formula  space group  system  method  remark  largest on-site spin moment [Bohr magnetons]
Sr$_2$ZrRuO$_6$  I4/m, No. 87  (001)-plane biaxial strain: -4.5%, cell clamped out of plane  HSE06 hybrid DFT  doubtful: the run may have ended in a false, metastable or unconverged electronic or spin state  1.497